{"formula": "the reaction Ru(acac)* → Ru* + acac* on Ru(10-11)", "case": "acac: acetylacetonate", "xc": "harmonic transition-state theory on rev-vdW-DF2", "remark": "this method missed its lab check on barriers; the barrier may be too low, as DFT didn't follow the whole path", "common logarithm of the rate constant of the back reaction in s⁻¹ per site, at 300 °C and unit coverages": 4.9}
{"formula": "TiSi2(111) surface reaction SiH2Cl2* → SiHCl2* + H* (C54 structure, Si-terminated slab, 8.8 at./nm² of preadsorbed Br)", "case": "surface cell area 1.36 nm²", "xc": "harmonic transition-state theory on rev-vdW-DF2", "remark": "this method missed its lab check on clean surfaces' barriers; the surface itself rearranges; the layer rearranges into a higher form than its reference, and a lower one may exist; an adsorbed state may be short-lived; the layer has a lower arrangement that the search missed; counts from the reactant's rearranged layer; the top may be too high, as its layer is in a higher form than the reactant's; the search may have missed a lower arrangement of the layer; may include a further rebuilding of the surface; the layer is metastable", "common logarithm of the rate constant of the back reaction in s⁻¹ per site, at 300 °C and unit coverages": 0.8}